Computed values

We ran r2SCAN+rVV10 with HSE06 band edges on an Al(111) coating on γ-LiAlO2-type LiAlO2(100) and found that its Ec − EF at the interface is 2.28 eV.